Simulation summary

Compound & Space group & Theory & Remark & Calculated E_gap [eV] \\
\hline
triclinic C6H9O9P3 & P-1 & HSE06 & - & 4.98 \\
rhombohedral Sr2Hf7O16 & R-3 & GW (G0W0 from r2SCAN) & - & 6.69 \\
monoclinic Y2OCl3 & C2/m & HSE06 & - & 1.72 \\
orthorhombic Zr6Rh5Ir & Immm & r2SCAN & - & 0.00 \\
triclinic C15H14Cl2FNO3 & P-1 & HSE06 & - & 4.28 \\
tetragonal Sr2Ag4ZnAl3 & P-4m2 & r2SCAN & - & 0.00 \\
monoclinic Tl3Sc2CrSe6 & C2/m & HSE06 & - & 0.59 \\
C5H4CdN2O5 & P21/c & r2SCAN+rVV10 & - & 3.31 \\
triclinic LiAl(IO3)4 & P-1 & HSE06 & - & 4.91 \\
orthorhombic Y3AsSe2 & Immm & HSE06 & - & 0.00 \\
monoclinic KNa2Ag2Br5 & C2/m & r2SCAN+rVV10 & - & 2.80 \\
LaFeN3 & P21/m & HSE06 & - & 0.41 \\
rhombohedral Fe5Al2 & R-3m & r2SCAN & - & 0.00 \\
monoclinic Ba2AgZn6Al & C2/m & r2SCAN & - & 0.00 \\
monoclinic HgCd(CO3)2 & C2/c & HSE06 & - & 3.21 \\
monoclinic BaCu6Te6S & P2 & r2SCAN & - & 0.00 \\
RhSbTe & P213 & HSE06 & - & 0.75 \\
orthorhombic Y3NS2 & Immm & HSE06 & - & 0.00 \\
trigonal SrGaIrO6 & P312 & r2SCAN & - & 0.00 \\
monoclinic Na3CePu2S6 & C2/m & HSE06 & - & 2.08 \\
Cs4OF & C2/m & r2SCAN+rVV10 & - & 0.00 \\
triclinic C9H8Cl3NO2 & P-1 & HSE06 & - & 3.98 \\
orthorhombic Er4O3Br4 & Pmm2 & HSE06 & 4f levels left out & 1.60 \\
Cs2AgMgF6 & P4/mmm & HSE06 & - & 1.90 \\